| formula | space group | experiment | method | result |
|---|---|---|---|---|
| In1 Se4 Te1 Tl1 | I4̄, No. 82 | - | r²SCAN+rVV10 | density 6.25 g/cm³; energy above competing phases 60 meV/atom; cohesive energy 2.94 eV/atom |
| Co2 Mn2 Ni1 Rh1 Sn2 | P4̄m2, No. 115 | - | r2SCAN meta-GGA | density 9.23 g/cm³; energy above competing phases -3 meV/atom; cohesive energy 4.36 eV/atom; states at Fermi level 0.20 per eV per atom |
| B5 Hf3 Hg2 | P3̄m1, No. 164 | - | r2SCAN meta-GGA | density 12.83 g/cm³; cohesive energy 5.89 eV/atom; states at Fermi level 0.191 per eV per atom |
| LiCu4Sn | F-43m | - | r2SCAN meta-GGA | density 7.61 g/cm³; energy above competing phases 38 meV/atom; cohesive energy 3.50 eV/atom; states at Fermi level 0.47 per eV per atom |
| CuAu3Al2 | Pmn21 | - | DFT-LDA | density 13.24 g/cm³; energy above competing phases 6 meV/atom; states at Fermi level 0.23 per eV per atom |
| beta-V2O5 | P21/m | V2O5 (shcherbinaite, Pmmn): density 3.36 g/cm³ (synthetic) | r²SCAN+D4 | density 3.82 g/cm³; energy above competing phases 24 meV/atom |
| HfSn2O4 | P42/mbc | - | r2SCAN meta-GGA | density 6.62 g/cm³; energy above competing phases 79 meV/atom; cohesive energy 5.82 eV/atom |
| willemite (zinc silicate) | - | density 4.04 g/cm³ (willemite, specific gravity of natural mineral) | r²SCAN+rVV10 | density 4.29 g/cm³; energy above competing phases -24 meV/atom; cohesive energy 5.09 eV/atom |
| La4 S1 Si2 Te1 | R3̄m, No. 166 | - | r²SCAN+rVV10 | density 5.31 g/cm³; energy above competing phases 58 meV/atom; cohesive energy 5.48 eV/atom; states at Fermi level 0.18 per eV per atom |
| Bi2 Ni1 Sm5 | Pbam, No. 55 | - | r2SCAN meta-GGA | density 8.73 g/cm³; energy above competing phases -4 meV/atom; states at Fermi level 0.80 per eV per atom |
| Al16 Hf6 Pd7 | Fm3̄m, No. 225 | - | r2SCAN meta-GGA | density 8.00 g/cm³; energy above competing phases -28 meV/atom; cohesive energy 5.04 eV/atom; states at Fermi level 0.22 per eV per atom |
| Al2 Ge1 O5 | Pnma, No. 62 | - | r2SCAN meta-GGA | density 3.91 g/cm³; energy above competing phases 31 meV/atom; cohesive energy 5.89 eV/atom |